Relaxed structures from a DFT study of interstitial H near the interface of amorphous Al2O3 on bixbyite In2O3(001)

They can include metastable forms and reference structures, such as a clean host or a free molecule. Learned potentials proposed many of the starting structures, and made any amorphous part.

A periodic cell (Al44HIn48O138, charge +1), relaxed in r2SCAN:
231
Lattice="10.1571 0 0 0 10.1571 0 0 0 26.5713" pbc="T T T"
O 9.549 3.237 0.005
O 6.413 3.975 0.169
O 1.927 4.359 0.157
O 3.85 9.491 0.331
In 2.711 7.785 1.003
In 0.121 4.936 1.094
In 0.192 9.89 1.139
In 5.273 0.565 1.25
In 7.841 2.703 1.154
In 7.615 7.749 1.169
In 2.712 2.768 1.273
In 5.373 5.44 1.292
O 9.288 1.272 2.125
O 1.24 6.437 2.109
O 6.308 9.095 2.132
O 4.188 4.038 2.233
O 4.036 6.793 2.366
O 1.715 9.17 2.399
O 3.653 1.327 2.549
O 8.736 4.15 2.49
O 6.812 6.345 2.544
O 9.084 8.669 2.476
O 6.478 1.735 2.636
O 1.356 3.66 2.668
In 2.672 5.248 3.345
In 7.805 0.134 3.353
In 9.969 2.697 3.711
In 0.484 7.746 3.66
In 5.528 7.766 3.7
In 4.913 2.682 3.785
In 2.661 0.157 4.019
In 7.793 5.228 4.087
O 1.347 1.713 4.828
O 6.442 3.683 4.834
O 9.107 6.816 4.806
O 3.995 8.729 4.761
O 8.737 1.279 4.88
O 3.657 4.137 4.916
O 1.724 6.362 4.877
O 6.785 9.193 4.864
O 1.242 9.114 5.199
O 4.092 1.337 5.282
O 9.206 4.037 5.276
O 6.321 6.441 5.251
In 0.148 0.499 6.235
In 2.681 2.707 6.246
In 0.153 5.591 6.244
In 2.667 7.783 6.231
In 7.755 7.782 6.231
In 5.221 9.971 6.23
In 7.771 2.7 6.253
In 5.22 4.904 6.262
O 6.33 1.367 7.187
O 1.265 4.051 7.209
O 4.092 6.446 7.198
O 9.182 9.121 7.18
O 3.633 9.212 7.546
O 1.712 1.28 7.581
O 9.113 1.728 7.648
O 6.796 4.13 7.566
O 8.727 6.361 7.558
O 1.333 6.823 7.649
O 6.405 8.755 7.63
O 4.022 3.667 7.678
In 7.749 0.169 8.416
In 2.679 5.246 8.446
In 0.494 2.705 8.774
In 5.565 2.707 8.791
In 4.858 7.798 8.764
In 9.945 7.788 8.775
In 2.671 0.169 9.116
In 7.765 5.251 9.105
O 6.412 6.83 9.837
O 6.785 1.284 9.947
O 4.006 1.736 9.929
O 9.109 3.668 9.868
O 1.324 8.762 9.891
O 8.718 9.216 9.94
O 1.708 4.13 9.986
O 3.629 6.388 9.966
O 6.362 4.068 10.309
O 9.189 6.44 10.335
O 4.083 9.155 10.32
O 1.244 1.366 10.358
In 5.186 0.536 11.332
In 7.78 2.715 11.284
In 0.134 4.883 11.306
In 5.243 5.611 11.284
In 2.674 7.824 11.306
In 7.72 7.798 11.284
In 0.112 10.001 11.313
In 2.673 2.683 11.35
O 4.133 4.037 12.167
O 6.275 9.136 12.236
O 1.227 6.434 12.34
O 9.17 1.374 12.376
O 6.416 1.819 12.637
O 8.748 4.124 12.638
O 6.795 6.371 12.606
O 9.086 8.772 12.65
O 4.021 6.879 12.684
O 1.672 9.191 12.666
O 3.618 1.304 12.841
O 1.351 3.653 12.753
In 7.663 0.135 13.434
In 2.727 5.275 13.376
In 0.392 7.742 13.802
In 4.914 2.744 13.854
In 9.983 2.732 13.914
In 5.508 7.754 13.927
In 7.866 5.32 14.144
In 2.564 0.064 14.277
O 3.815 4.258 14.812
O 8.913 6.988 14.88
O 6.967 8.971 14.896
O 4.151 9.037 15.002
O 1.064 1.413 15.068
O 6.707 3.586 15.072
O 8.681 1.133 15.199
O 5.804 1.244 15.195
O 2.127 6.292 15.244
O 9.328 4.166 15.337
O 6.107 6.171 15.26
O 1.109 8.9 15.455
Al 7.251 2.018 15.765
Al 7.989 8.077 15.952
Al 4.782 0.136 16.077
Al 10.132 0.177 16.08
Al 6.02 4.754 16.243
O 3.353 1.173 16.253
Al 3.049 4.941 16.276
O 1.594 3.878 16.421
Al 1.919 2.093 16.698
Al 0.049 4.791 16.709
Al 1.676 7.328 16.652
O 9.133 9.068 16.923
O 4.631 4.106 17.114
O 0.116 6.521 17.2
O 7.451 4.888 17.388
O 7.063 7.614 17.375
O 0.641 1.076 17.511
O 7.289 2.077 17.534
O 2.852 6.13 17.638
O 5.565 9.899 17.585
O 1.471 8.503 18.041
O 9.756 3.952 18.312
Al 9.869 8.122 18.343
Al 7.989 3.483 18.396
Al 7.584 6.321 18.407
O 2.464 2.769 18.453
Al 4.177 3.2 18.539
Al 5.853 8.305 18.576
Al 6.515 0.831 18.683
O 4.149 7.983 18.995
Al 0.779 0.689 19.236
Al 1.105 3.59 19.311
O 5.036 1.829 19.387
Al 3.378 6.215 19.383
O 6.219 6.608 19.43
Al 2.605 8.7 19.367
O 8.909 6.943 19.451
O 4.292 4.558 19.65
O 6.805 9.435 19.6
O 9.747 9.532 19.598
O 6.936 3.925 19.722
O 2.477 0.256 19.76
O 7.74 1.494 20
O 0.322 2.183 20.118
O 1.886 4.858 20.263
O 2.13 7.317 20.339
Al 5.952 5.31 20.603
Al 8.234 9.824 20.612
Al 3.944 0.988 20.749
Al 6.451 2.565 20.897
O 4.293 6.229 21.232
Al 8.582 6.772 21.244
Al 9.183 2.308 21.394
Al 3.691 4.218 21.404
O 3.109 2.444 21.476
Al 1.686 6.142 21.641
O 5.534 1.192 21.729
O 5.442 3.935 21.793
O 7.321 5.676 21.755
O 7.94 8.373 21.792
O 3.736 9.444 21.767
O 9.08 0.602 21.931
O 10.078 6.138 22.024
O 7.729 2.951 22.087
Al 4.029 7.686 22.2
O 0.12 3.363 22.412
Al 1.788 2.791 22.702
O 2.485 4.602 22.695
O 1.461 0.924 22.858
O 2.459 7.287 22.934
Al 6.956 4.22 23.084
Al 2.885 10.085 23.166
Al 10.024 0.305 23.309
Al 6.987 8.283 23.331
Al 9.993 4.912 23.358
Al 5.709 1.144 23.476
O 5.273 7.706 23.487
O 0.052 8.833 24.006
O 6.916 10.001 23.991
O 4.078 0.811 24.113
O 6.148 2.686 24.167
O 8.492 4.656 24.168
O 6.196 5.367 24.203
O 8.045 7.388 24.415
H 0.939 9.161 24.441
O 1.625 2.992 24.509
O 0.991 5.766 24.525
O 2.364 9.301 24.637
Al 1.978 7.43 24.678
O 9.416 1.161 24.753
Al 4.917 6.338 24.915
Al 2.333 4.592 25.028
O 4.105 4.557 25.18
Al 7.575 5.805 25.252
Al 7.913 0.368 25.393
Al 9.467 7.796 25.453
Al 0.43 2.263 25.606
Al 5.255 3.251 25.568
O 3.362 6.891 25.62
Al 3.191 0.474 25.742
O 0.942 7.921 26.205
O 6.127 6.708 26.3
O 8.677 9.189 26.336
O 4.172 2 26.399
O 1.533 1.125 26.519
O 6.928 1.161 26.544
O 8.839 6.351 26.549

A periodic cell (Al44HIn48O138, net moment 1 μB), relaxed in r2SCAN:
231
Lattice="10.1571 0 0 0 10.1571 0 0 0 26.5713" pbc="T T T"
O 6.565 4.076 0.102
O 1.928 4.469 0.143
O 3.869 9.502 0.209
In 2.642 7.745 0.931
In 0.1 4.946 1.052
In 0.197 9.823 1.105
In 7.868 2.698 1.151
In 5.339 5.441 1.24
In 7.603 7.731 1.165
In 5.273 0.547 1.263
In 2.71 2.856 1.26
O 9.304 1.245 2.091
O 1.201 6.436 2.11
O 6.299 9.087 2.122
O 4.215 4.045 2.235
O 4.001 6.807 2.295
O 1.736 9.152 2.378
O 3.645 1.339 2.508
O 8.751 4.148 2.472
O 6.782 6.328 2.521
O 9.074 8.652 2.464
O 6.491 1.736 2.617
O 1.36 3.678 2.659
In 7.821 0.126 3.345
In 2.667 5.272 3.338
In 9.98 2.693 3.693
In 0.483 7.751 3.658
In 5.51 7.757 3.682
In 4.92 2.682 3.776
In 2.66 0.16 3.988
In 7.794 5.229 4.067
O 3.993 8.731 4.749
O 1.355 1.719 4.817
O 6.448 3.684 4.827
O 9.103 6.816 4.801
O 6.783 9.193 4.849
O 8.745 1.282 4.867
O 3.659 4.148 4.904
O 1.726 6.37 4.881
O 6.319 6.444 5.236
O 1.244 9.122 5.189
O 4.095 1.34 5.26
O 9.213 4.039 5.26
In 0.155 0.505 6.226
In 2.686 2.715 6.232
In 7.779 2.707 6.241
In 0.155 5.593 6.237
In 2.669 7.795 6.226
In 7.756 7.787 6.218
In 5.227 9.978 6.213
In 5.223 4.912 6.251
O 6.333 1.375 7.184
O 1.271 4.059 7.215
O 4.1 6.455 7.202
O 9.188 9.129 7.18
O 3.643 9.223 7.545
O 1.718 1.291 7.58
O 9.118 1.74 7.646
O 6.802 4.139 7.566
O 8.735 6.371 7.56
O 6.414 8.762 7.625
O 4.026 3.674 7.677
O 1.342 6.83 7.654
In 7.756 0.177 8.405
In 2.688 5.257 8.444
In 0.501 2.716 8.768
In 5.575 2.719 8.782
In 4.869 7.807 8.755
In 9.954 7.8 8.767
In 2.683 0.184 9.108
In 7.775 5.262 9.099
O 6.423 6.843 9.845
O 6.801 1.298 9.947
O 4.019 1.755 9.944
O 9.126 3.685 9.881
O 1.333 8.776 9.896
O 8.725 9.231 9.946
O 1.721 4.145 10.002
O 3.642 6.394 9.978
O 6.374 4.08 10.321
O 9.201 6.454 10.344
O 4.094 9.168 10.322
O 1.256 1.384 10.364
In 5.205 0.548 11.318
In 7.801 2.73 11.28
In 0.153 4.903 11.31
In 5.26 5.629 11.286
In 2.686 7.837 11.299
In 7.732 7.809 11.281
In 0.121 10.015 11.301
In 2.681 2.702 11.354
O 4.144 4.06 12.193
O 6.284 9.151 12.239
O 9.197 1.393 12.391
O 1.247 6.447 12.355
O 6.436 1.832 12.631
O 6.812 6.385 12.623
O 8.779 4.137 12.663
O 4.032 6.906 12.7
O 9.095 8.786 12.657
O 1.681 9.21 12.668
O 1.39 3.674 12.796
O 3.628 1.337 12.866
In 7.683 0.156 13.42
In 2.754 5.299 13.401
In 4.945 2.783 13.828
In 0.403 7.76 13.796
In 10.005 2.753 13.93
In 5.518 7.782 13.925
In 7.899 5.336 14.163
In 2.555 0.094 14.27
O 3.961 4.383 14.855
O 8.944 6.997 14.911
O 6.974 9.001 14.883
O 4.152 9.092 15.021
O 1.079 1.44 15.116
O 6.742 3.606 15.062
O 8.691 1.141 15.21
O 5.804 1.306 15.192
O 6.155 6.214 15.283
O 2.113 6.297 15.259
O 9.37 4.173 15.388
O 1.114 8.924 15.451
Al 7.272 2.038 15.778
Al 7.979 8.088 15.93
Al 4.771 0.218 16.066
Al 10.132 0.192 16.099
Al 5.968 4.749 16.194
O 3.356 1.23 16.344
Al 3.098 4.992 16.303
O 1.659 3.916 16.464
Al 1.71 7.372 16.647
Al 1.903 2.119 16.763
Al 0.098 4.802 16.756
O 9.119 9.067 16.918
O 4.639 4.097 17.173
O 0.186 6.526 17.262
O 7.437 4.889 17.359
O 7.032 7.652 17.355
O 0.6 1.102 17.55
O 5.643 10.001 17.521
O 7.346 2.095 17.552
O 3.049 6.263 17.597
O 1.428 8.569 17.998
Al 9.83 8.106 18.324
Al 8.006 3.528 18.392
O 9.783 3.979 18.375
Al 7.43 6.313 18.369
O 2.409 2.788 18.539
Al 5.857 8.452 18.454
Al 4.133 3.202 18.583
Al 6.548 0.87 18.698
O 4.189 8.224 18.955
O 5.909 6.465 19.215
Al 0.721 0.679 19.273
Al 3.828 6.402 19.282
Al 2.571 8.73 19.296
O 5.008 1.813 19.387
O 8.742 6.946 19.419
Al 1.072 3.56 19.463
O 6.816 9.421 19.568
O 9.719 9.487 19.627
O 6.901 3.901 19.701
O 4.181 4.548 19.714
O 2.418 0.253 19.781
O 7.704 1.437 20.055
O 2.199 7.227 20.117
O 0.258 2.144 20.2
O 1.794 4.675 20.636
Al 5.883 5.251 20.592
Al 3.936 0.972 20.735
Al 8.206 9.833 20.655
Al 6.472 2.549 20.912
O 4.386 6.324 21.191
Al 8.48 6.801 21.226
Al 1.541 6.274 21.427
O 3.069 2.355 21.527
Al 3.602 4.163 21.478
Al 9.257 2.25 21.596
O 5.53 1.189 21.742
O 7.239 5.689 21.679
O 5.417 3.901 21.776
O 7.832 8.381 21.796
O 3.737 9.448 21.754
O 9.984 6.142 21.937
O 9.13 0.518 22.03
O 7.756 2.969 22.091
Al 3.987 7.683 22.202
O 0.183 3.334 22.566
O 2.349 7.235 22.749
Al 1.863 2.745 22.886
O 1.465 0.85 22.996
Al 6.897 4.234 23.07
O 2.784 4.383 23.052
Al 2.957 10.151 23.142
Al 9.927 4.932 23.336
Al 10.1 0.023 23.401
Al 6.9 8.303 23.358
Al 5.708 1.192 23.487
O 5.174 7.768 23.528
O 0.132 8.519 23.929
O 6.862 10.025 24.001
O 4.064 0.912 24.135
O 8.407 4.694 24.116
O 6.104 5.402 24.142
O 6.139 2.739 24.156
O 7.934 7.39 24.424
O 0.918 5.738 24.453
Al 1.671 7.479 24.47
O 2.631 9.161 24.568
O 1.697 2.909 24.663
O 9.451 1.008 24.777
Al 4.835 6.337 24.924
Al 2.395 4.631 24.979
H 3.428 8.734 24.957
Al 7.479 5.787 25.264
Al 7.882 0.354 25.402
O 3.179 6.883 25.386
Al 9.409 7.799 25.412
O 4.171 4.617 25.469
Al 0.421 2.175 25.614
Al 5.338 3.292 25.617
Al 3.231 0.668 25.8
O 0.884 8 26.24
O 6.04 6.747 26.277
O 8.598 9.16 26.322
O 4.229 2.069 26.442
O 1.566 1.085 26.525
O 6.893 1.213 26.504
O 9.559 3.201 26.541
O 8.799 6.342 26.511

A periodic cell (Al44HIn48O138, net moment 1 μB), relaxed in r2SCAN:
231
Lattice="10.1571 0 0 0 10.1571 0 0 0 26.5713" pbc="T T T"
O 9.617 3.116 0.027
O 6.57 3.99 0.127
O 1.955 4.541 0.179
O 3.915 9.383 0.314
In 2.628 7.722 0.954
In 0.1 4.916 1.067
In 7.572 7.694 1.149
In 7.871 2.648 1.167
In 2.805 2.913 1.208
In 5.327 5.4 1.185
In 0.085 9.724 1.204
In 5.257 0.519 1.307
O 9.281 1.198 2.126
O 1.175 6.423 2.136
O 6.3 9.056 2.145
O 4.252 4.025 2.256
O 3.987 6.758 2.286
O 1.7 9.14 2.4
O 3.612 1.345 2.498
O 8.758 4.112 2.478
O 6.76 6.283 2.505
O 9.015 8.579 2.523
O 6.48 1.703 2.642
O 1.383 3.632 2.631
In 2.659 5.246 3.344
In 7.787 0.095 3.388
In 9.991 2.672 3.697
In 0.47 7.715 3.699
In 5.492 7.714 3.676
In 4.913 2.659 3.795
In 2.644 0.146 3.988
In 7.782 5.202 4.06
O 3.976 8.706 4.739
O 1.346 1.699 4.83
O 6.443 3.661 4.837
O 9.087 6.78 4.824
O 8.739 1.26 4.881
O 3.649 4.125 4.911
O 1.72 6.337 4.897
O 6.757 9.159 4.873
O 6.309 6.418 5.232
O 1.234 9.101 5.205
O 4.081 1.313 5.262
O 9.21 4.014 5.259
In 0.145 0.484 6.239
In 2.678 2.695 6.242
In 7.774 2.688 6.249
In 2.663 7.773 6.232
In 7.738 7.758 6.232
In 5.212 9.954 6.22
In 5.216 4.892 6.256
In 0.141 5.566 6.252
O 6.321 1.356 7.185
O 1.263 4.038 7.222
O 4.095 6.437 7.207
O 9.172 9.107 7.184
O 3.632 9.205 7.547
O 1.709 1.273 7.585
O 6.796 4.122 7.571
O 8.725 6.351 7.571
O 6.402 8.743 7.637
O 9.109 1.721 7.657
O 4.018 3.658 7.68
O 1.331 6.811 7.66
In 7.743 0.16 8.41
In 2.681 5.242 8.448
In 0.492 2.701 8.776
In 5.569 2.705 8.786
In 4.857 7.793 8.763
In 9.947 7.786 8.772
In 2.676 0.171 9.113
In 7.763 5.249 9.108
O 6.793 1.287 9.949
O 4.01 1.744 9.943
O 9.117 3.675 9.882
O 6.415 6.833 9.851
O 1.325 8.766 9.895
O 8.718 9.221 9.949
O 1.711 4.134 10.002
O 3.632 6.385 9.98
O 6.364 4.07 10.323
O 9.191 6.445 10.349
O 4.087 9.16 10.324
O 1.25 1.373 10.366
In 5.195 0.543 11.323
In 7.793 2.723 11.281
In 0.144 4.896 11.311
In 5.253 5.624 11.291
In 2.678 7.832 11.302
In 7.725 7.803 11.286
In 0.114 10.007 11.304
In 2.674 2.694 11.353
O 4.134 4.056 12.184
O 6.278 9.147 12.238
O 9.189 1.39 12.386
O 1.236 6.446 12.351
O 6.426 1.831 12.63
O 6.805 6.383 12.625
O 8.766 4.135 12.662
O 4.027 6.901 12.698
O 9.091 8.782 12.658
O 1.677 9.208 12.665
O 1.376 3.671 12.786
O 3.622 1.334 12.86
In 7.677 0.155 13.418
In 2.74 5.296 13.394
In 4.934 2.786 13.827
In 0.404 7.759 13.802
In 9.993 2.757 13.93
In 5.508 7.782 13.929
In 7.893 5.342 14.163
In 2.547 0.1 14.269
O 3.923 4.362 14.839
O 8.938 7.003 14.91
O 6.969 9.004 14.879
O 4.145 9.096 15.016
O 1.075 1.455 15.109
O 6.735 3.615 15.056
O 8.687 1.153 15.2
O 5.798 1.309 15.182
O 2.117 6.318 15.247
O 6.135 6.211 15.278
O 9.369 4.188 15.383
O 1.109 8.942 15.442
Al 7.264 2.046 15.765
Al 7.985 8.104 15.928
Al 4.764 0.224 16.059
Al 10.134 0.21 16.096
Al 5.989 4.757 16.209
O 3.349 1.237 16.329
Al 3.1 5.003 16.292
O 1.655 3.936 16.455
Al 1.723 7.386 16.645
Al 1.904 2.141 16.756
Al 0.097 4.82 16.752
O 9.122 9.086 16.912
O 4.641 4.115 17.161
O 0.196 6.546 17.253
O 7.036 7.659 17.345
O 7.453 4.901 17.355
O 0.599 1.128 17.544
O 7.332 2.118 17.532
O 5.64 10.005 17.51
O 3.052 6.275 17.586
O 1.442 8.595 17.983
Al 9.846 8.128 18.315
Al 8.017 3.53 18.392
O 9.791 4 18.374
Al 7.444 6.326 18.366
O 2.413 2.819 18.531
Al 5.862 8.457 18.452
Al 4.137 3.23 18.581
Al 6.536 0.887 18.679
O 4.191 8.237 18.947
O 5.928 6.498 19.22
Al 0.727 0.713 19.269
Al 3.816 6.423 19.279
Al 2.579 8.763 19.29
O 5.005 1.837 19.367
O 8.759 6.967 19.405
Al 1.087 3.596 19.464
O 6.82 9.44 19.553
O 9.731 9.513 19.611
O 6.911 3.938 19.69
O 4.194 4.577 19.708
O 2.422 0.286 19.776
O 7.708 1.469 19.999
O 2.191 7.247 20.087
O 0.274 2.182 20.199
O 1.811 4.708 20.643
Al 5.894 5.282 20.591
Al 8.211 9.867 20.623
Al 3.942 1.007 20.744
Al 6.498 2.575 20.881
O 4.378 6.342 21.19
Al 8.493 6.824 21.207
Al 1.547 6.316 21.416
O 3.095 2.408 21.541
Al 3.62 4.212 21.489
Al 9.308 2.295 21.611
O 5.571 1.203 21.694
O 7.25 5.722 21.681
O 3.738 9.473 21.737
O 5.44 3.922 21.771
O 7.857 8.405 21.775
O 9.992 6.171 21.922
O 9.131 0.554 21.989
O 7.783 2.989 22.063
Al 4.004 7.716 22.205
O 0.215 3.383 22.584
O 2.347 7.301 22.715
Al 1.903 2.8 22.925
O 1.453 0.919 22.966
Al 6.909 4.222 23.063
O 2.818 4.443 23.084
Al 2.916 10.133 23.14
Al 10.096 0.044 23.349
Al 9.941 4.987 23.342
Al 6.929 8.284 23.331
Al 5.753 1.174 23.429
O 5.214 7.74 23.508
O 0.124 8.566 23.936
O 6.879 10 23.976
O 4.127 0.883 24.052
O 6.173 2.708 24.144
O 8.424 4.675 24.116
O 6.111 5.374 24.144
O 7.963 7.367 24.4
O 0.871 5.843 24.468
Al 1.759 7.603 24.45
O 2.587 9.241 24.578
O 9.394 1.028 24.71
O 1.694 2.987 24.707
Al 4.858 6.345 24.894
Al 2.437 4.79 25.016
Al 7.499 5.784 25.238
O 3.142 6.715 25.288
Al 7.873 0.319 25.391
Al 9.453 7.754 25.386
Al 0.374 2.183 25.499
Al 5.355 3.199 25.623
O 4.225 4.561 25.569
Al 3.414 0.361 25.658
H 1.286 10.113 25.708
O 1.459 0.777 26.231
O 6.063 6.733 26.259
O 0.901 8.057 26.27
O 8.605 9.126 26.314
O 4.196 1.926 26.398
O 6.886 1.163 26.514
O 8.811 6.32 26.508

A periodic cell (Al44HIn48O138, charge -1), relaxed in r2SCAN:
231
Lattice="10.1571 0 0 0 10.1571 0 0 0 26.5713" pbc="T T T"
O 9.662 3.278 0.025
O 6.541 4.041 0.125
O 2.018 4.545 0.309
O 3.907 9.526 0.353
In 2.724 7.814 0.945
In 0.223 9.84 1.041
In 7.936 2.682 1.079
In 0.12 5 1.086
In 7.635 7.772 1.124
In 5.366 0.595 1.198
In 2.748 2.794 1.234
In 5.375 5.446 1.242
O 9.362 1.25 2.106
O 6.336 9.108 2.134
O 4.243 4.051 2.237
O 1.228 6.454 2.162
O 4.034 6.811 2.334
O 1.739 9.192 2.417
O 3.709 1.35 2.543
O 8.769 4.137 2.489
O 6.82 6.353 2.521
O 9.094 8.67 2.489
O 6.547 1.754 2.617
O 1.418 3.634 2.703
In 7.853 0.132 3.314
In 2.685 5.259 3.306
In 0.503 7.78 3.649
In 10.001 2.685 3.672
In 5.544 7.775 3.654
In 4.951 2.68 3.751
In 2.688 0.17 3.975
In 7.813 5.23 4.047
O 1.366 1.707 4.837
O 6.463 3.686 4.832
O 9.128 6.816 4.808
O 4.025 8.731 4.759
O 8.761 1.276 4.874
O 3.68 4.147 4.909
O 1.755 6.361 4.89
O 6.812 9.203 4.858
O 6.335 6.446 5.235
O 1.273 9.119 5.217
O 4.118 1.344 5.28
O 9.224 4.037 5.269
In 0.168 0.5 6.218
In 2.701 2.714 6.216
In 7.793 2.7 6.226
In 5.235 4.907 6.234
In 0.175 5.594 6.216
In 2.689 7.784 6.213
In 7.769 7.784 6.203
In 5.244 9.968 6.201
O 6.35 1.365 7.183
O 1.28 4.053 7.207
O 4.113 6.444 7.203
O 9.196 9.124 7.18
O 3.653 9.212 7.548
O 1.729 1.29 7.585
O 9.125 1.729 7.647
O 6.807 4.126 7.561
O 8.74 6.364 7.557
O 6.421 8.752 7.627
O 4.033 3.669 7.677
O 1.349 6.824 7.654
In 7.762 0.168 8.402
In 2.69 5.246 8.433
In 0.507 2.708 8.761
In 5.576 2.703 8.772
In 4.869 7.8 8.753
In 9.953 7.785 8.761
In 2.679 0.168 9.105
In 7.771 5.25 9.091
O 6.416 6.827 9.839
O 6.791 1.279 9.944
O 4.015 1.736 9.93
O 9.116 3.663 9.868
O 1.328 8.761 9.89
O 8.722 9.213 9.939
O 1.716 4.132 9.986
O 3.634 6.387 9.967
O 6.366 4.066 10.305
O 9.191 6.437 10.336
O 4.086 9.153 10.322
O 1.248 1.364 10.359
In 5.188 0.536 11.331
In 2.674 2.681 11.349
In 7.779 2.71 11.28
In 0.133 4.877 11.304
In 5.243 5.606 11.28
In 2.677 7.822 11.304
In 7.723 7.793 11.284
In 0.115 9.996 11.31
O 4.131 4.036 12.171
O 6.276 9.134 12.234
O 1.225 6.429 12.34
O 9.168 1.368 12.378
O 6.412 1.818 12.637
O 8.739 4.12 12.638
O 6.79 6.367 12.608
O 9.089 8.767 12.648
O 4.018 6.872 12.687
O 1.673 9.187 12.664
O 3.608 1.302 12.843
O 1.343 3.646 12.751
In 7.661 0.127 13.44
In 2.719 5.271 13.385
In 0.391 7.733 13.811
In 4.905 2.736 13.864
In 9.976 2.727 13.924
In 5.503 7.741 13.938
In 7.848 5.303 14.155
In 2.544 0.064 14.29
O 3.777 4.228 14.814
O 8.901 6.976 14.868
O 6.971 8.947 14.889
O 4.142 9.034 14.99
O 1.041 1.41 15.084
O 6.687 3.567 15.085
O 8.66 1.122 15.201
O 5.782 1.224 15.189
O 2.118 6.293 15.245
O 9.31 4.155 15.335
O 6.079 6.133 15.258
O 1.086 8.907 15.446
Al 7.226 1.995 15.781
Al 7.991 8.062 15.96
Al 4.759 0.124 16.086
Al 10.12 0.17 16.102
O 3.323 1.155 16.258
Al 6.023 4.735 16.281
Al 3.031 4.919 16.29
O 1.568 3.865 16.407
Al 1.895 2.088 16.735
Al 0.015 4.757 16.733
Al 1.651 7.285 16.685
O 9.121 9.058 16.927
O 4.611 4.089 17.123
O 0.084 6.49 17.198
O 7.462 4.855 17.4
O 7.066 7.578 17.366
O 0.613 1.072 17.539
O 7.256 2.054 17.537
O 2.828 6.108 17.644
O 5.566 9.864 17.563
O 1.438 8.489 18.029
O 9.739 3.916 18.322
Al 7.973 3.43 18.438
Al 7.592 6.297 18.422
Al 9.84 8.136 18.381
O 2.424 2.781 18.459
Al 4.148 3.19 18.564
Al 5.839 8.271 18.579
Al 6.464 0.799 18.708
O 4.119 7.991 18.963
Al 0.732 0.706 19.289
O 4.954 1.774 19.342
Al 1.078 3.594 19.364
Al 3.339 6.211 19.415
O 6.19 6.577 19.388
Al 2.578 8.706 19.359
O 8.892 6.948 19.473
O 6.782 9.396 19.601
O 9.708 9.54 19.601
O 6.889 3.91 19.715
O 4.256 4.546 19.671
O 2.43 0.256 19.769
O 7.664 1.454 19.981
O 0.29 2.2 20.175
O 1.856 4.888 20.254
O 2.087 7.322 20.308
Al 5.929 5.325 20.615
Al 8.201 9.85 20.657
Al 3.92 1 20.775
Al 6.508 2.571 20.927
O 4.305 6.29 21.193
Al 8.564 6.8 21.299
Al 3.691 4.205 21.431
O 3.072 2.455 21.504
Al 9.324 2.286 21.619
O 5.518 1.251 21.72
O 7.316 5.666 21.733
Al 1.68 6.166 21.662
O 5.449 3.947 21.797
O 7.873 8.39 21.805
O 3.726 9.513 21.804
O 9.143 0.564 21.97
O 10.065 6.133 22.034
O 7.795 2.972 22.079
Al 4.042 7.73 22.224
O 0.194 3.412 22.53
O 2.523 4.664 22.695
Al 1.849 2.82 22.866
O 2.465 7.318 22.876
O 1.369 0.949 22.97
Al 6.971 4.24 23.087
Al 2.826 0.013 23.192
Al 10.001 4.964 23.434
Al 6.997 8.409 23.427
Al 9.979 0.016 23.463
Al 5.565 1.243 23.483
O 5.276 7.693 23.498
H 8.502 9.517 23.93
O 3.893 1.143 24.047
O 0.281 8.514 23.972
O 6.165 2.742 24.141
O 6.49 10.042 24.127
O 8.472 4.653 24.178
O 6.162 5.36 24.206
O 7.986 7.343 24.443
O 1.697 3.178 24.633
O 0.908 5.864 24.593
Al 1.837 7.704 24.551
O 2.631 9.326 24.67
O 9.516 1.157 24.841
Al 4.885 6.386 24.882
Al 7.925 0.294 25.244
Al 2.371 4.878 25.185
O 4.148 4.609 25.334
Al 7.539 5.782 25.275
Al 9.498 7.793 25.375
O 3.189 6.822 25.482
Al 0.505 2.282 25.595
Al 5.325 3.313 25.567
Al 3.254 0.517 25.732
O 6.064 6.753 26.298
O 8.649 9.141 26.328
O 4.296 2.03 26.426
O 0.923 8.097 26.364
O 1.644 1.198 26.538
O 7.046 1.151 26.507
O 8.84 6.34 26.554
